Simulation summary

compound & space group & system & functional & remark & result \\
\hline
Ru (ruthenium metal) & Fm$\bar{3}$m, #225 & cobalt replacing ruthenium at the intrinsic stacking fault on the (111) plane & DFT (r2SCAN) & this method missed its lab check & change in fault energy per 1% of sites, estimated for a dilute random solid solution 8.8 mJ/m² \\
elementary step N$_2$* → 2N* on Rh(111) with an O precoverage of 9.9 × 10¹⁴ atoms/cm² & - & in-plane cell area 1.01 nm² & optB88-vdW//rev-vdW-DF2 & the same calculation in rev-vdW-DF2 missed its lab check on clean surfaces' barriers; the layer rearranges into a higher form than its reference, and a lower one may exist; the barrier may be too high, as the path starts above the reactants' lowest state; the search may have missed a lower arrangement of the layer & reverse activation barrier from the separately adsorbed products 1.37 eV \\
Σ99 (771)[1-10] symmetric tilt grain boundary in rock-salt TiN & - & - & LAK + Landauer transport & the same calculation in r2SCAN missed its lab check on pure metals' clean boundaries; a lower structure may exist & RA product 0.492 fΩ m²; mean electron reflectivity 38.4 %; area-normalized Landauer conductance 0.7808 ×10¹⁵ S/m² \\
interstitial S inside the layer in free-standing monolayer MoS2 (2H) under 4% biaxial tension & - & - & r2SCAN+rVV10 & the same atoms are lower as another defect; not checked against measurements & binding energy of the free neutral atom to the sheet (positive if bound) -1.28 eV \\
W(110) with adsorbed AlBr$_2$ & - & - & rev-vdW-DF2 & a bond is so stretched that an adsorbate may be little more than its pieces; some starts fell apart, so it may be short-lived & q$_{ads}$ (Bader) -0.03 e; work function change upon adsorption at one adsorbate per 1.14 nm² 0.11 eV; highest harmonic vibrational frequency of the adsorbate 467 cm^-1 \\
wurtzite Al$_{0.67}$Sc$_{0.33}$N with 6.25% Be on the cation sublattice compensated by V_N on 2.08% of N sites & - & zero stress, one Al$_{29}$Sc$_{16}$Be$_3$N$_{47}$ special quasirandom structure (SQS) & DFT-PBEsol & the same calculation in r2SCAN+rVV10 missed its lab check & kt2 (electromechanical coupling) 25.3 % \\
electron-induced dipolar dissociation of gaseous GeHFCl into H⁻ and GeFCl⁺ & - & - & r2SCAN-D4//ωB97X-D3(BJ) & not checked against measurements & thermochemical onset at 0 K 11.19 eV \\
polar Pca2₁ phase of Hf$_{0.5}$Zr$_{0.5}$O$_2$ with 6.25 cat.% Gd and compensating vacancies on 1.56% of O sites & - & uniform switching through the tetragonal structure, (111) film, ε$_{biax}$ = -1%, one quasirandom Hf$_{15}$Zr$_{15}$Gd$_2$O$_{63}$ cell & r2SCAN+rVV10 & the tetragonal structure is distorted & average anion displacement during polarization switching, measured against the cations 0.549 Å; effective charge of an anion over its travel -1.96 e \\
a Si dangling bond (backed by two N and one O) near the interface of Si2N2O on Si(001) & - & 3.5 Å into the amorphous Si2N2O from interface 1, total charge 0, reaction: Si-H + H2O → Si-OH + H2 & RPBE & one path at one site in one model; not checked against measurements & energy of the initial state with respect to a lone neutral passivated site and a free H$_2$O molecule 0.84 eV; relative energy of the transition structure (zero: neutral passivated defect alone + gaseous H$_2$O) 2.40 eV; energy of the final state with respect to the neutral passivated site alone and a free H$_2$O molecule 0.82 eV \\
short-circuited Al(111)/HfO$_2$(111)/Al(111) capacitor with the film in the ferroelectric Pca2_1 phase & - & monodomain ferroelectric 6 cation layers thick, fcc Al strained to be commensurate with it, sharp interfaces, zero of polarization at cubic fluorite & RPBE on r2SCAN+rVV10 geometries & not checked against measurements & out-of-plane electric field in the film (negative when opposite to the polarization) 1.0 MV/cm \\
precomplex for the vapor-phase addition of WCl$_5$ to cyclic OSiH$_2$OSiH$_2$OSiH$_2$ forming W(OSiH$_2$OSiH$_2$OSiH$_2$Cl)Cl$_4$ & - & doublet; second reactant: a molecular model of a siloxane ring of three Si; surface modeled: silica & PW6B95-D3(BJ)//ωB97X-D3(BJ) & not checked against measurements; strong spin-orbit coupling is left out & enthalpy change from the free reactants at 298 K -54.9 kJ/mol \\
underdense amorphous InGaZnO$_4$ of density 4.75 g/cm³ & - & Ga atom (with a share of the trapped electrons; neighbours O at 1.87, 1.89 and 1.94 Å; nearest metal Ga at 2.42 Å; 3.14 Å from the defect) at interstitial H (charge -1; as a hydroxyl; nearest metals Ga at 2.4 Å, Zn at 2.6 Å, In at 2.6 Å, Ga at 3.0 Å and Ga at 3.1 Å) & DFT (r2SCAN) & such values missed their lab check; a learned potential made the glass; metals trap two of the electrons, and in HSE06 such forms are almost never as stable as charge +1; includes a lasting rearrangement of the glass; the sign means little, as η is near 1 & ⁷¹Ga quadrupole coupling constant (C_Q) 19.0 MHz; quadrupole asymmetry parameter η 0.91 \\
beta-gallia & - & C interstitial & hybrid DFT (HSE06) & a further charge may be stable; a lower state may be missing; this method missed its lab check & maximum stable charge state 4 e; lowest value of q among the stable charge states 0.00 e \\
a-InGaZnO (In:Ga:Zn = 4:2:3) & - & O atom (bonded to 2 In and 1 Ga; 2.48 Å from the defect) at interstitial H (charge -1; as H on metal; nearest metals In at 1.8 Å, In at 2.1 Å, Zn at 2.5 Å, Ga at 2.5 Å and Zn at 3.2 Å) & DFT (r2SCAN) & not checked against measurements; a learned potential made the glass; usually not the lowest form at this charge; without the cell's charged background, about 0.2 eV higher per unit of positive charge; with the core hole its sign may differ & initial-state O 1s binding energy relative to the average for oxygen in the defect-free film -0.24 eV; initial-state O 1s core-level binding energy shift relative to the same atom in the defect-free structure -0.15 eV \\
RuO$_2$/o-Hf$_{0.5}$Zr$_{0.5}$O$_2$/RuO$_2$ stack in short circuit ((001)-oriented Pca2_1 film, O-terminated (100) electrodes) & - & 8 cation planes thick, ordered alloy, rutile RuO2 strained to fit the film, abrupt single-domain model, polarization counted from cubic fluorite & LDA on r2SCAN+rVV10 geometries & not checked against measurements; sensitive to spin; the film became distorted at an interface & out-of-plane electric field in the film (negative when opposite to the polarization) -8.2 MV/cm \\
the gas-phase dissociative ionization e⁻ + Ge(dmamp)2 → Ge(dmamp)⁺ + dmamp + 2 e⁻ & - & dmamp: 1-dimethylamino-2-methyl-2-propoxo & B2GP-PLYP-D3(BJ)//ωB97X-D3(BJ) & not checked against measurements & thermochemical onset at 0 K 9.38 eV \\
aqueous-phase reaction H$_2$O + Si(NH$_2$)$_3$(N(SiH$_3$)$_2$) → Si(OH)(NH$_2$)$_3$ + SiH$_3$(NHSiH$_3$) & - & solutes in molecular (undissociated) form, 1 M in pure water, implicit solvation only & ωB97M-V/SMD//B3LYP-D4 & checked against only a few measurements & Gibbs free energy change for the reaction at 25 °C -39.8 kJ/mol; ΔE$_{rxn}$ (electronic) -16.6 kJ/mol \\
CH$_2$N(a) → HCN(a) + H(a) on the Cu(111) facet & - & - & harmonic transition-state theory on RPBE//rev-vdW-DF2 & - & log10 of the forward rate coefficient in s⁻¹ at 200 °C 2.8; log10 of the forward rate coefficient in s⁻¹ at 300 °C 4.7; log10 of the forward rate coefficient in s⁻¹ at 400 °C 6.1; log10 of the backward rate constant in site⁻¹ s⁻¹ at 300 °C and unit coverages 6.3 \\
half-monolayer (2×1) phase of O in triply coordinated sites on Mo(110) & - & F atom (bonded to Mo; F-Mo 1.86 Å) of intact adsorbed MoF6, at a coverage of 0.89/nm² & r2SCAN ΔSCF on r2SCAN+rVV10 geometries & its lab check passed, but had no case like this; partly dissociated, with a bond stretched by over 18%; at best metastable, as a reacted form is lower; a bond of the surface opens & F 1s core-electron binding energy (CEBE) from E$_F$ on a scale anchored to one measured line 683.40 eV \\
reaction cyclo[C(CH3)CH2CH2CHCH]* → MeCpH* + H* on Si-terminated PtSi(011) (axes b < a < c) & - & MeCpH: 1-methylcyclopentadiene & optB88-vdW//rev-vdW-DF2 & the same calculation in rev-vdW-DF2 missed its lab check & energy barrier for the surface reaction from the adsorbed initial state 0.92 eV \\
amorphous SiO$_2$ bearing 1.4 free OH groups per nm² & - & ligand transfer O* + NbCl5 → O-NbCl4* + Cl*, which hands Cl to a top Si atom (originally bonded to 4 O), surface area of 1.45 nm² per cell & r2SCAN+rVV10 & not checked against measurements; one patch of a glass that a learned potential made; the site is in a strained three-membered ring; the surface is metastable, as it has a lower form & ΔE$_{ads}$ before reaction (negative if bound) -0.98 eV; reaction energy ΔE$_r$ from the isolated reactants to the product -1.74 eV \\
an O vacancy holding one H in amorphous Ga-Zn oxide (Ga:Zn = 5:1) & - & charge +1, with H bonded to Ga at 1.61 Å, Ga at 1.98 Å, and 2.44 Å from the nearest O & DFT (r2SCAN) & a learned potential made the glass; this method's wavenumbers just missed their lab check & highest hydrogen mode frequency, harmonic 1693 cm^-1; net atomic charge of H from Bader analysis -0.45 e \\
removal of one neutral bromine atom from AsOBr⁺ in vacuum to leave AsO⁺ & - & - & ωB97M-V//ωB97X-D3(BJ) & not checked against measurements & energy change on dissociation at 0 K 0.69 eV \\
gaseous AlMe2(OAc) & - & name: (acetato)dimethylaluminium & B2GP-PLYP-D3(BJ)//ωB97X-D3(BJ) & not checked against measurements & vertical IE 9.68 eV; adiabatic ionization potential 8.80 eV \\